r2SCAN+D3(BJ) gives As1 Ga1 S1 Si1 in P3m1 a calculated band-gap energy of 1.33 eV.
hybrid DFT (HSE06) predicts that B2 Bi1 Fe1 O6 in R-3 (in the unit cell of YFeB2O6) has a min. optical phonon freq. at Γ (imag. as negative) of 118.6 cm⁻¹.
Stillinger-Weber (force field) predicts that CdZn3Se2Te2 in Pm (-3.6% biaxial strain in the (010) plane) has a strain energy of 25.16 meV atom⁻¹ and a half-trace of the in-plane stress tensor (compression negative) of -4.282 GPa.
PET-OMAD-S (machine-learned potential) predicts that ordered Ga0.5Al1.5BAs3 in P3m1 has a min. optical phonon freq. at Γ (imag. as negative) of 43.26 cm⁻¹, an average κL at 300 K of 19.71 W m⁻¹ K⁻¹, a κL (⊥ c, 300 K) of 22.32 W m⁻¹ K⁻¹, a κL along the c axis at 300 K of 14.48 W m⁻¹ K⁻¹ and an average κL at 300 K (isotopically pure) of 19.95 W m⁻¹ K⁻¹.